compound & space group & functional & result \\
\hline
ErNi4P2 & P4_2/mnm & r2SCAN meta-GGA & G 86 GPa; Young's modulus (Y) 225 GPa \\
LiNdAs2 & P4/nmm & DFT (PBE) & ΔH_f -1.01 eV per atom \\
N2SeTh2 & P-3m1 & HSE06 under pressure (with r2SCAN's cells and pressures) & derivative of the minimum direct HSE06 bandgap with respect to ln V -1.24 eV \\
LaMn2C2 & I4/mmm & r2SCAN meta-GGA & max. atomic moment 1.71 μ_B; spontaneous magnetization 0.57 T; absolute value of the spin polarization at E_F 39 %; energy of the lowest non-ferromagnetic order relative to the ferromagnetic state 25.8 meV per magnetic atom \\